Simulation summary

crystal	symmetry	functional	result
Ba2MgTaO6 (barium magnesium tantalum oxide)	Fm-3m, no. 225	r2SCAN+rVV10, from the Fermi surface	average plasma frequency 1.84 eV
antimony(III) oxide fluoride (SbOF)	P2_12_12_1, no. 19	HSE06+D3	position of the strongest Raman peak (HSE06) 441 cm⁻¹; HSE06-calculated scattering efficiency S of the strongest Raman band above 50 cm⁻¹ 234.9 10⁻⁹ per cm and steradian; sum of HSE06 scattering efficiencies of all Raman peaks above 50 cm⁻¹ excluding longitudinal optical phonons 744.5 10⁻⁹ per cm and steradian; area of the dominant Raman line normalised to that of the whole spectrum, from the HSE06 hybrid functional 32 %; highest zone-centre vibrational wavenumber from HSE06, excluding the LO shift 770 cm⁻¹